With r²SCAN, we obtain for the ScPtIn(11-20) surface (P-62m) (top layer Sc, then 3 Pt and, on the other side, top layer 2 Sc, then In) a mean surface energy of 1.51 J/m² and a mean tensile surface stress averaged over directions of -0.1 N/m.
With DD-RSH-CAM, we obtain for Cu on Mg's site in Rb4Mg3H10 (Cmce) (site 8f at 0 0.12 0.84) (remark: further charges may be stable) a transition level above valence band (+3/+2) of 1.13 eV, a transition level below conduction band (+3/+2) of 4.94 eV, a transition level above valence band (+2/+1) of 1.86 eV, a transition level below conduction band (+2/+1) of 4.20 eV, a transition level above valence band (+1/0) of 2.84 eV and a transition level below conduction band (+1/0) of 3.22 eV.